Calculated properties

InBiSe2 (R-3m) was studied in r²SCAN, where its bulk elastic modulus equals 38 GPa.

Within GGA-PBEsol, Ni$_{2}$BC (No. 38) (1 + 1 superlattice) is found to have a bulk elastic modulus of 270 GPa.

Within SevenNet-0 (machine-learned potential), HfPtNi4 (F-43m) is found to have a bulk elastic modulus of 210 GPa.

Within GGA-PBEsol, CaZnP (No. 12) is found to have a bulk elastic modulus of 63 GPa.

Within PET-OMat-S (machine-learned potential), ZrNiAuAl (P-3m1) is found to have a bulk elastic modulus of 138 GPa.

Hf2Ti3Rh (R-3m) was studied in SevenNet-0 (machine-learned potential), where its bulk elastic modulus equals 132 GPa.

NbS$_{2}$H (No. 160) was studied in rev-vdW-DF2, where its bulk elastic modulus equals 65 GPa.

Hg$_{2}$OTe (No. 122) was studied in SevenNet-l3i5 (machine-learned potential) (remark: doubtful: it relaxed to a cell whose proportions differ from the given one's by over 8%), where its bulk elastic modulus equals 61 GPa.

Within EAM (force field), TiNi$_{2}$Pt$_{2}$ (No. 13) (2 + 2 superlattice) is found to have a bulk elastic modulus of 189 GPa.

In the lab, WSe2 (P63/mmc) shows a bulk modulus of 72 GPa. Within rVV10, 3R-WSe$_{2}$ is found to have a bulk elastic modulus of 51 GPa.

Y$_{2}$NiRh (No. 59) (2 + 2 superlattice) was studied in SevenNet-0 (machine-learned potential), where its bulk elastic modulus equals 89 GPa.

Pd$_{2}$Pt$_{2}$CoNi (No. 99) (1 + 1 superlattice) was studied in EAM (force field), where its bulk elastic modulus equals 223 GPa.

Within PET-MAD-S 1.6 (machine-learned potential), LaCuHgAu (Amm2) (1 + 1 superlattice) is found to have a bulk elastic modulus of 73 GPa.

Within MACE-MPA-0 (machine-learned potential), SrMg$_{2}$CuIn (No. 107) is found to have a bulk elastic modulus of 34 GPa.

Within PET-MAD-S 1.6 (machine-learned potential), NbMoAs$_{2}$ (No. 44) (1 + 1 superlattice) is found to have a bulk elastic modulus of 162 GPa.

YPdAsP (No. 129) was studied in r²SCAN, where its bulk elastic modulus equals 101 GPa.

Within SevenNet-l3i5 (machine-learned potential), Rh$_{4}$Co$_{2}$Al$_{3}$Pt$_{3}$ (No. 65) (1 + 1 superlattice) is found to have a bulk elastic modulus of 231 GPa.

Mo$_{2}$NiPt (No. 10) (2 + 2 superlattice) was studied in EAM (force field) (remark: doubtful: it relaxed to a cell whose proportions differ from the given one's by over 8%), where its bulk elastic modulus equals 153 GPa.

Experiment gives HgTe (4-coordinated) a bulk modulus of 42.3 GPa. wurtzite HgTe was studied in PET-OMat-S+D3(BJ) (machine-learned potential), where its bulk elastic modulus equals 41 GPa.

When AlP (F-43m) is measured, the bulk modulus is 95 GPa. Within PET-MAD-S 1.6 (machine-learned potential), B8 AlP is found to have a bulk elastic modulus of 100 GPa.

Within MACE-MPA-0 (machine-learned potential), CrMoP$_{2}$ (No. 187) (2 + 2 superlattice) is found to have a bulk elastic modulus of 198 GPa.

Within r²SCAN, TiMnCo4Sn2 (P4/nmm) (2 + 2 superlattice) is found to have a bulk elastic modulus of 172 GPa.

ZrNbVMn (No. 51) (2 + 2 superlattice) was studied in MACE-MPA-0 (machine-learned potential), where its bulk elastic modulus equals 164 GPa.

Within BLYP+U, MgZnS2 (P3m1) (3 + 3 superlattice) is found to have a bulk elastic modulus of 55 GPa.